HSE predicts that V4PdS8 [I-4m2] has a N(E) within ~0.4 eV of EF of 0.614 states/eV per atom.

HSE gives a neutral Mo-on-W antisite in WMo2Ru5 [Fmm2] (32-atom cell) a N(E) within ~0.4 eV of EF of 0.613 states/eV per atom.

r2SCAN+D3(BJ) gives In on the Sn site in HfSnTe4 [P3m1] (sublattice concentration 1/4) a N(E) within ~0.4 eV of EF of 0.306 states/eV per atom.

HSE predicts that BaTeSe2 [P4mm] (remark: doubtful: the k-mesh, or the interpolation on it, may be too coarse) has a N(E) within ~0.4 eV of EF of 0.053 states/eV per atom.

OFR2 gives a neutral O interstitial in HfTi2In [P4/mmm] (32-atom cell) a N(E) within ~0.4 eV of EF of 1.136 states/eV per atom.

GGA-PBEsol gives Si2CGe [Pm] (remark: doubtful: it relaxed to a cell whose proportions differ from the given one's by over 8%) a N(E) within ~0.4 eV of EF of 0.210 states/eV per atom.

r2SCAN+rVV10 gives a neutral Au vacancy defect (next to 3 Au, 2 Mg and 7 Pd) in Mg2Pd5Au5 [C2/m] (36-atom supercell) a N(E) within ~0.4 eV of EF of 0.374 states/eV per atom.

OFR2 predicts that HfSnS2Te2 [P-3m1] (remark: doubtful) has a N(E) within ~0.4 eV of EF of 0.197 states/eV per atom.

AM05 predicts that a neutral Ta vacancy defect (next to 8 Ru, 4 Ta and 2 Ti) in TiTaRu2 [Cmmm] (24-atom supercell) has a N(E) within ~0.4 eV of EF of 0.465 states/eV per atom.

WC predicts that a neutral Pd-on-As antisite in Pd2CuAs [Fm-3m] (32-atom cell) has a N(E) within ~0.4 eV of EF of 0.510 states/eV per atom.

HSE gives Cd substituting for Mg (next to 6 Mg, 4 Sr and 2 Zn) in SrMg4Zn [Pmma] (1 in 16) a N(E) within ~0.4 eV of EF of 0.414 states/eV per atom.

GGA-PBEsol predicts that a neutral As vacancy defect in ScNi4As2 [P42/mnm] (28-atom supercell) has a N(E) within ~0.4 eV of EF of 0.798 states/eV per atom.

GGA-PBEsol predicts that Bi on the Zr site (site 1 of 2) in ordered Zr0.375Ti0.625N [R-3m] (doped with 11.1% bismuth) has a N(E) within ~0.4 eV of EF of 0.387 states/eV per atom.

HSEsol gives YZnIn6 [P4/mmm] a N(E) within ~0.4 eV of EF of 0.420 states/eV per atom.

GGA-PBEsol predicts that ordered SrPtSi0.5Ge2.5 [Amm2] has a N(E) within ~0.4 eV of EF of 0.320 states/eV per atom.

GGA-PBEsol gives Ge substituting for In (11-fold site) in CaPtIn5 [P4/mmm] (1 in 20) a N(E) within ~0.4 eV of EF of 0.366 states/eV per atom.

MN15-L predicts that Ba2Sn2S5O [I4/mmm] (remark: doubtful) has a N(E) within ~0.4 eV of EF of 0.311 states/eV per atom.

HSE gives Bi on the Sb site (next to 4 Ca and 8 Sb) in calcium diantimonide (CaSb2) [Fddd] (sublattice concentration 1/16) (remark: doubtful: the cells may differ in a second way, such as a distortion that only some of them made, so their differences needn't come from the stated change) a N(E) within ~0.4 eV of EF of 0.243 states/eV per atom.

MS-B86bl predicts that Sn on the Nb site (12-fold site) in Nb5Se4 [I4/m] (sublattice concentration 1/15) has a N(E) within ~0.4 eV of EF of 0.579 states/eV per atom.

HSE predicts that Cu2GeSSe2 [Cm] has a N(E) within ~0.4 eV of EF of 0.057 states/eV per atom.

vdW-DF-C09 predicts that Ga substituting for Co (site 1 of 2) in Co4PtNi15 [P4/mmm] (25% Ga) has a N(E) within ~0.4 eV of EF of 1.350 states/eV per atom, a spin polarisation near the Fermi level of -56.34 %, a total spin moment per cell of 13.22 Bohr magnetons and a maximum site-projected spin moment of 1.638 Bohr magnetons.

AM05 gives Pt substituting for Nb in Nb [Im-3m] (1 in 32) a N(E) within ~0.4 eV of EF of 1.298 states/eV per atom.

GGA-PBEsol predicts that Ta2N [P-31m] has a N(E) within ~0.4 eV of EF of 0.370 states/eV per atom.

r²SCAN predicts that a neutral H interstitial in Zr7Te [Fm-3m] (32-atom cell) has a N(E) within ~0.4 eV of EF of 1.086 states/eV per atom.

r2SCAN+D3(BJ)-ATM gives a neutral Ga vacancy defect in SrGaSi [I41md] (30-atom supercell) a N(E) within ~0.4 eV of EF of 0.387 states/eV per atom.

HISS predicts that Ga on the Si site in FeAl3Si2 [Pbcn] (sublattice concentration 1/8) has a N(E) within ~0.4 eV of EF of 0.184 states/eV per atom.

TM gives BaFeP [P4/nmm] a N(E) within ~0.4 eV of EF of 0.824 states/eV per atom.

HSE gives Sr2Pd6BSi [C2/m] a N(E) within ~0.4 eV of EF of 0.319 states/eV per atom.

r²SCAN predicts that Ag2BiO4 [I41/a] has a N(E) within ~0.4 eV of EF of 0.484 states/eV per atom.

GGA-PBEsol gives Ta on the Co site in dicobalt boride (Co2B) [I4/mcm] (sublattice concentration 1/16) a N(E) within ~0.4 eV of EF of 0.972 states/eV per atom, a spin polarisation near the Fermi level of -39.42 %, a total spin moment per cell of 10.99 Bohr magnetons and a maximum site-projected spin moment of 1.359 Bohr magnetons.

optPBE-vdW predicts that As on the Sn site in Pt2Zn3Sn2 [P63/mmc] (sublattice concentration 1/12) has a N(E) within ~0.4 eV of EF of 0.279 states/eV per atom.

GGA-PBEsol gives a neutral Ca-on-Sb antisite defect in Ca2Pt3Sb [R-3m] (24-atom supercell) a N(E) within ~0.4 eV of EF of 0.494 states/eV per atom.